When a Fe₂Pt₃(010) slab (Fdd2, orthorhombic) (9.7 Å thick film) is calculated with MS-PBEl (remark: doubtful: the cells may differ in a second way, such as a distortion that only some of them made, so their differences needn't come from the stated change), the work function is 4.5 eV.
When a Ti₆Bi₂N(0001) slab (P3̄m1, trigonal) (14.4 Å thick film) is calculated with HSE06, the work function is 4.0 eV.
We ran r²SCAN on the (111) surface of Cs2NpBr6 (Fm-3m) (6.3 Å film) (remark: doubtful) and found that its work function is 5.3 eV.
When an Au₃InSb₂(100) slab (I4/mmm, tetragonal) (7.9 Å thick film) is calculated with r²SCAN, the work function is 4.7 eV.
We ran LDA on a Cr₃Si₄(110) slab (I4/mmm, tetragonal) (8.5 Å thick film) and found that its work function is 4.7 eV.
We ran PBEsol on the (110) surface of IrNi3 (P4/mmm) (7.3 Å film) and found that its work function is 5.3 eV.
When a neutral W vacancy in a sheet of NbWS2Te2 (36-atom cell) is calculated with SOGGA, the work function is 5.0 eV.
We ran HSEsol on a Mg₃PdZn(001) slab (C2/m, monoclinic) (11.3 Å thick film) and found that its work function is 3.7 eV.
We ran r²SCAN on a WMo₆(001) slab (I4/mmm, tetragonal) (11.0 Å thick film) and found that its work function is 3.8 eV.
When a CrB-type TaB(100) slab (9.8 Å thick film) is calculated with r²SCAN, the work function is 4.3 eV. Experiment gives TaB (Cmcm) a work function of 2.9 eV.
We ran LDA+SOC on the (100) surface of Np2Ni2In (P4/mbm) (7.0 Å film) (remark: not the ground state) and found that its work function is 3.5 eV.
We ran HSE06 on a La₄YSe₅(110) slab (I4/mmm, tetragonal) (6.0 Å thick film) and found that its work function is 2.7 eV.